Computed values

According to HSE06, La₄AsPSe₂ (#5) (remark: doubtful: it includes the strain energy of another functional's geometry) has an energy of mixing from La2AsSe and La2PSe in the C2/c structure of 1.905 meV/atom.